Simulation summary

gaseous Al(OiPr)2, name: diisopropoxoaluminium
functional: binary-encounter-Bethe (BEB) theory on G0W0 levels//ωB97X-D3(BJ)
remark: not checked against measurements
electron-impact ionization rate coefficient (Maxwellian electrons, kT = 2 eV): 6.1e-16 m³/s
electron-impact ionization rate coefficient (Maxwellian electrons, kT = 3 eV): 4.7e-15 m³/s
electron-impact ionization rate coefficient (Maxwellian electrons, kT = 5 eV): 3.1e-14 m³/s
electron-impact ionization rate coefficient (Maxwellian electrons, kT = 10 eV): 1.6e-13 m³/s

gaseous ScHEt2, name: diethylhydridoscandium
functional: binary-encounter-Bethe (BEB) theory on G0W0 levels//ωB97X-D3(BJ)
remark: not checked against measurements
electron-impact ionization rate coefficient (Maxwellian electrons, kT = 2 eV): 8.6e-16 m³/s
electron-impact ionization rate coefficient (Maxwellian electrons, kT = 3 eV): 5.5e-15 m³/s
electron-impact ionization rate coefficient (Maxwellian electrons, kT = 5 eV): 3e-14 m³/s
electron-impact ionization rate coefficient (Maxwellian electrons, kT = 10 eV): 1.4e-13 m³/s

gaseous Si(nPr)Cl2, name: dichloro(propyl)silicon
functional: binary-encounter-Bethe (BEB) theory on G0W0 levels//ωB97X-D3(BJ)
remark: not checked against measurements
electron-impact ionization rate coefficient (Maxwellian electrons, kT = 2 eV): 4.3e-16 m³/s
electron-impact ionization rate coefficient (Maxwellian electrons, kT = 3 eV): 3.7e-15 m³/s
electron-impact ionization rate coefficient (Maxwellian electrons, kT = 5 eV): 2.5e-14 m³/s
electron-impact ionization rate coefficient (Maxwellian electrons, kT = 10 eV): 1.3e-13 m³/s

gaseous Ir(NH2), name: amidoiridium
functional: binary-encounter-Bethe (BEB) theory on G0W0 levels//ωB97X-D3(BJ)
remark: not checked against measurements
electron-impact ionization rate coefficient (Maxwellian electrons, kT = 2 eV): 1e-15 m³/s
electron-impact ionization rate coefficient (Maxwellian electrons, kT = 3 eV): 5.7e-15 m³/s
electron-impact ionization rate coefficient (Maxwellian electrons, kT = 5 eV): 2.6e-14 m³/s
electron-impact ionization rate coefficient (Maxwellian electrons, kT = 10 eV): 1e-13 m³/s

gaseous [LiCl]2, name: lithium chloride dimer
functional: binary-encounter-Bethe (BEB) theory on G0W0 levels//ωB97X-D3(BJ)
remark: not checked against measurements
electron-impact ionization rate coefficient (Maxwellian electrons, kT = 2 eV): 3.4e-16 m³/s
electron-impact ionization rate coefficient (Maxwellian electrons, kT = 3 eV): 2.9e-15 m³/s
electron-impact ionization rate coefficient (Maxwellian electrons, kT = 5 eV): 1.8e-14 m³/s
electron-impact ionization rate coefficient (Maxwellian electrons, kT = 10 eV): 8.8e-14 m³/s

gaseous MgCpPh, name: (cyclopentadienyl)(phenyl)magnesium
functional: binary-encounter-Bethe (BEB) theory on Hartree-Fock orbitals with an ωB97M-V threshold
remark: not checked against measurements
electron-impact ionization rate coefficient (Maxwellian electrons, kT = 2 eV): 1.3e-15 m³/s
electron-impact ionization rate coefficient (Maxwellian electrons, kT = 3 eV): 8.2e-15 m³/s
electron-impact ionization rate coefficient (Maxwellian electrons, kT = 5 eV): 4.4e-14 m³/s
electron-impact ionization rate coefficient (Maxwellian electrons, kT = 10 eV): 2e-13 m³/s

gaseous AlMe(NEtMe), name: (ethylmethylamido)(methyl)aluminium
functional: binary-encounter-Bethe (BEB) theory on G0W0 levels//ωB97X-D3(BJ)
remark: not checked against measurements
electron-impact ionization rate coefficient (Maxwellian electrons, kT = 2 eV): 9.4e-16 m³/s
electron-impact ionization rate coefficient (Maxwellian electrons, kT = 3 eV): 5.7e-15 m³/s
electron-impact ionization rate coefficient (Maxwellian electrons, kT = 5 eV): 3e-14 m³/s
electron-impact ionization rate coefficient (Maxwellian electrons, kT = 10 eV): 1.4e-13 m³/s

gaseous ScH(OMe)2, name: hydridodimethoxoscandium
functional: binary-encounter-Bethe (BEB) theory on G0W0 levels//ωB97X-D3(BJ)
remark: not checked against measurements
electron-impact ionization rate coefficient (Maxwellian electrons, kT = 2 eV): 4.4e-16 m³/s
electron-impact ionization rate coefficient (Maxwellian electrons, kT = 3 eV): 3.4e-15 m³/s
electron-impact ionization rate coefficient (Maxwellian electrons, kT = 5 eV): 2e-14 m³/s
electron-impact ionization rate coefficient (Maxwellian electrons, kT = 10 eV): 1e-13 m³/s

gaseous CrCl4, name: chromium tetrachloride
functional: binary-encounter-Bethe (BEB) theory on Hartree-Fock orbitals with an ωB97M-V threshold
remark: not checked against measurements; its ionization threshold is unsure
electron-impact ionization rate coefficient (Maxwellian electrons, kT = 2 eV): 1.7e-16 m³/s
electron-impact ionization rate coefficient (Maxwellian electrons, kT = 3 eV): 1.9e-15 m³/s
electron-impact ionization rate coefficient (Maxwellian electrons, kT = 5 eV): 1.5e-14 m³/s

gaseous MoCl4(OiPr), name: tetrachloro(isopropoxo)molybdenum
functional: binary-encounter-Bethe (BEB) theory on G0W0 levels//ωB97X-D3(BJ)
remark: not checked against measurements
electron-impact ionization rate coefficient (Maxwellian electrons, kT = 2 eV): 6.1e-16 m³/s
electron-impact ionization rate coefficient (Maxwellian electrons, kT = 3 eV): 5.5e-15 m³/s
electron-impact ionization rate coefficient (Maxwellian electrons, kT = 5 eV): 3.8e-14 m³/s
electron-impact ionization rate coefficient (Maxwellian electrons, kT = 10 eV): 2e-13 m³/s

gaseous Pt(PF3)2, name: bis(trifluorophosphine)platinum
functional: binary-encounter-Bethe (BEB) theory on G0W0 levels//ωB97X-D3(BJ)
remark: not checked against measurements
electron-impact ionization rate coefficient (Maxwellian electrons, kT = 2 eV): 5.6e-16 m³/s
electron-impact ionization rate coefficient (Maxwellian electrons, kT = 3 eV): 3.9e-15 m³/s
electron-impact ionization rate coefficient (Maxwellian electrons, kT = 5 eV): 2.3e-14 m³/s
electron-impact ionization rate coefficient (Maxwellian electrons, kT = 10 eV): 1.2e-13 m³/s

gaseous GeCp(OH), name: (cyclopentadienyl)(hydroxo)germanium
functional: binary-encounter-Bethe (BEB) theory on G0W0 levels//ωB97X-D3(BJ)
remark: not checked against measurements
electron-impact ionization rate coefficient (Maxwellian electrons, kT = 2 eV): 7.6e-16 m³/s
electron-impact ionization rate coefficient (Maxwellian electrons, kT = 3 eV): 5.1e-15 m³/s
electron-impact ionization rate coefficient (Maxwellian electrons, kT = 5 eV): 2.9e-14 m³/s
electron-impact ionization rate coefficient (Maxwellian electrons, kT = 10 eV): 1.3e-13 m³/s

gaseous Ga(SH)3, name: tris(sulfanyl)gallium
functional: binary-encounter-Bethe (BEB) theory on G0W0 levels//ωB97X-D3(BJ)
remark: not checked against measurements
electron-impact ionization rate coefficient (Maxwellian electrons, kT = 2 eV): 5.2e-16 m³/s
electron-impact ionization rate coefficient (Maxwellian electrons, kT = 3 eV): 4.2e-15 m³/s
electron-impact ionization rate coefficient (Maxwellian electrons, kT = 5 eV): 2.6e-14 m³/s
electron-impact ionization rate coefficient (Maxwellian electrons, kT = 10 eV): 1.2e-13 m³/s

gaseous Ti(C5Me5)H3, name: trihydrido(pentamethylcyclopentadienyl)titanium
functional: binary-encounter-Bethe (BEB) theory on Hartree-Fock orbitals with an ωB97M-V threshold
remark: not checked against measurements
electron-impact ionization rate coefficient (Maxwellian electrons, kT = 2 eV): 8.9e-16 m³/s
electron-impact ionization rate coefficient (Maxwellian electrons, kT = 3 eV): 6.2e-15 m³/s
electron-impact ionization rate coefficient (Maxwellian electrons, kT = 5 eV): 3.8e-14 m³/s
electron-impact ionization rate coefficient (Maxwellian electrons, kT = 10 eV): 1.9e-13 m³/s

gaseous ReO3Cl, name: chlorotrioxorhenium
functional: binary-encounter-Bethe (BEB) theory on Hartree-Fock orbitals with an ωB97M-V threshold
remark: not checked against measurements
electron-impact ionization rate coefficient (Maxwellian electrons, kT = 2 eV): 5e-17 m³/s
electron-impact ionization rate coefficient (Maxwellian electrons, kT = 3 eV): 7e-16 m³/s

gaseous Ga(allyl)3, name: tris(allyl)gallium
functional: binary-encounter-Bethe (BEB) theory on G0W0 levels//ωB97X-D3(BJ)
remark: not checked against measurements
electron-impact ionization rate coefficient (Maxwellian electrons, kT = 2 eV): 1e-15 m³/s
electron-impact ionization rate coefficient (Maxwellian electrons, kT = 3 eV): 7.1e-15 m³/s
electron-impact ionization rate coefficient (Maxwellian electrons, kT = 5 eV): 4.2e-14 m³/s
electron-impact ionization rate coefficient (Maxwellian electrons, kT = 10 eV): 2e-13 m³/s